First-principles data

BaFe2S4 [I4/m, #87], -1.5% axial strain along [001] at fixed cross-section / AM05 / strain energy 2.602 meV/atom / uniaxial stress (tension positive) -2.878 GPa